Calculated properties

We ran PBEsol+DMFT on intermetallic CoNi2Sn (P4/mmm) and found that its maximum dynamically screened moment of a d shell in the paramagnetic state is 0.664 Bohr magnetons, its maximum short-time (τ = 0) d-shell moment is 1.489 Bohr magnetons and its m*/m_band is 1.951.

When C15H10O2 (P-1) (at 4.5 GPa) is calculated with r2SCAN+D3(BJ), the me* is 1.40 m₀.

When AgCd2AlSe4 (P1) (P1 order with 58% unlike pairs) is calculated with MS2 (remark: doubtful: it includes the strain energy of another functional's geometry), the formation energy from the elements is -0.56 eV per atom.

When FeSn (iron monostannide) (P6/mmm) (keeping the FeGe lattice) is calculated with PBEsol+DMFT, the maximum dynamically screened moment of a d shell in the paramagnetic state is 0.871 Bohr magnetons, the maximum short-time (τ = 0) d-shell moment is 1.784 Bohr magnetons and the m*/m_band is 2.297.